Computed values

DFT-HSE06 predicts that Ba2Rh2Si3Ge3 in C2 has a V/N of 20.0 A^3/atom.